Q: What does rev-vdW-DF2 give for an ultrathin sheet of orthorhombic PdS₂ (2-layer)?
A: The ionization potential (IP) is 5.37 eV.

Task: estimate the PBE result for the (11-20) surface of alpha-LiAlO2 (R-3m) (7.1 Å film).
Answer: ionization potential (IP) 5.68 eV

Q: What does PBE give for a cadmium substitutional on scandium (Cd_Sc) (site 1 of 2) in tetragonal GaIn₃Sc₂N₆ (P4mm, No. 99) (1/8 substitution)?
A: The unit-cell parameter a is 3.244 Å, the lattice parameter c is 13.83 Å, the average of the 6 shortest interatomic distances from the doping site is 2.428 Å and the lattice volume change on a per-atom basis is 0.752 %.

Task: estimate the PBEsol result for a chlorine substitutional on selenium (Cl_Se) in trigonal Sn₃SeTe₂ (P-3m1, No. 164) (1/4 substitution) (remark: doubtful).
Answer: net magnetic moment of the simulation cell (spin only) 0.109 μ_B and maximum spin magnetic moment on a single atom 0.004 μ_B

Q: What does PBEsol give for zinc-blende AlAs (110) (d_slab = 6.0 Å)?
A: The surface energy is 0.86 J/m².

Q: What does PBE give for the neutral aluminum vacancy (V_Al) in rhombohedral ordered In₁.₅Al₀.₅O₃ (R3, No. 146) (calculated in a cell of 40 atoms)?
A: The net magnetic moment of the simulation cell (spin only) is 3 μ_B and the maximum spin magnetic moment on a single atom is 0.286 μ_B.

Q: What does PBEsol+D3(BJ) give for an ultrathin sheet of hexagonal Hg₃AsSe₃SI (P6₃mc, No. 186) (thickness 1 layer)?
A: The conduction-band effective mass is 0.35 m₀.

Q: What does PBEsol give for the neutral lanthanum vacancy (V_La) (site 5 of 5) in trigonal YLa₅O₉ (P3m1, No. 156) (calculated in a cell of 45 atoms)?
A: The net magnetic moment of the simulation cell (spin only) is 3 μ_B and the maximum spin magnetic moment on a single atom is 0.237 μ_B.